First-principles data

We ran PBEsol on Mg₅Sn₂ (C2/c, No. 15) and found that its electronic density of states near the Fermi level (within about 0.4 eV) is 0.388 states/eV per atom.
We ran r²SCAN on Rh₈CoNi (P2/m, No. 10) (remark: doubtful) and found that its maximum zone-centre phonon frequency ω_max of the modelled cell is 266.1 cm-1 and its ΔE_mix vs. R3̄m Rh₄Co and R3̄m Rh₄Ni is -4.030 meV per atom.
We ran rVV10 on ReSeTe (P1̄, No. 2) (remark: without LO-TO splitting) and found that its highest-frequency Γ mode without LO–TO splitting is 278 cm-1.
When Fe₂CoNi₃ (101̄0) (P3̄m1, No. 164) (6.4 Å film) is calculated with r²SCAN (remark: doubtful: it includes the strain energy of another functional's geometry), the surface energy per unit area is 2.39 J m-2.
We ran r²SCAN on neutral antisite zinc on the selenium sublattice (Zn_Se) in Cu₂ZnAlSe₄ (I4̄2m, No. 121) (32-atom cell) and found that its electronic density of states near the Fermi level (within about 0.4 eV) is 0.394 states/eV per atom.
We ran HSE06 on Y₃Cu₂ (Cmmm, No. 65) (remark: doubtful: it includes the strain energy of another functional's geometry) and found that its E_form is -0.18 eV/atom.
When the (110) surface of KBaSb (F-43m) (17.3 Å film) is calculated with HSE06, the calculated bandgap energy is 1.33 eV.
We ran rev-vdW-DF2 on Hf₂TiS₃Se₃ (R3, No. 146) and found that its strong-absorption onset (α = 10 μm⁻¹) is 1.035 eV, its R(589 nm) is 37.37 %, its n(589 nm) is 2.439, its extinction coefficient κ (λ = 589 nm) is 1.937, its n(193 nm) is 1.939 and its extinction coefficient κ (λ = 193 nm) is 1.959.